Computed values

the aqueous conversion of [TeO2(C2H4NO2)2(OH)]⁻ (octahedral, singlet, ligand bound by 2 amine N and 1 carboxyl O) to [TeO2(C2H4NO2)(C2H5NO2)(OH)2]⁻ (octahedral, singlet, ligand bound by 1 amine N and 1 carboxyl O, protonated at amine N), balanced by liquid water; ligand, in any protonation state: glycinate | ωB97M-V/SMD//B3LYP-D4 with 12 explicit outer waters and a learned potential's vibrations (remark: not checked against measurements; unsure by about 10 kJ/mol) | standard Gibbs energy change at 25 °C 14.0 kJ/mol